Computed values

We ran r²SCAN on the (010) facet of orthorhombic indium molybdate and found that its surface energy is 0.6 J/m2. We ran r2SCANh on monoclinic SrSnGeO5 in C2/c, no. 15 and found that its calculated band gap is 4.2 eV. When tetragonal ordered Mg0.5Cd0.5SnP2 in I-4, no. 82 is calculated with HSEsol, the electronic permittivity is 8.75, the lowest optical vibration at Γ is 73 cm⁻¹ and the highest vibration at Γ, with the longitudinal shift is 382 cm⁻¹. We ran r²SCAN on monoclinic ordered ZnGeAs0.5P1.5 in C2, no. 5 and found that its shear modulus is 52 GPa and its Young's modulus is 129 GPa. When Li4CoF7 in F-43m is calculated with r2SCAN+U, with HSE06's ε∞, the highest vibration at Γ, with the longitudinal shift is 676 cm⁻¹. We ran r2SCAN+rVV10 on hexagonal PrCuIn in P-62m, no. 189 and found that its density is 7.86 g/cm³, its energy above competing phases is -5 meV/atom and its states at Fermi level is 0.60 per eV per atom. When the (10-11) facet of hexagonal Mg6GaGe2 in P-62m, no. 189 is calculated with r2SCAN+rVV10, the surface energy is 0.9 J/m2. We ran the Bethe-Salpeter equation for an X-ray absorption spectrum (on r2SCAN's bands) on Na3MgHP2O8 in P-1 and found that its cross-section at the first peak of the P K edge by the Bethe-Salpeter equation is 1.11 Mb.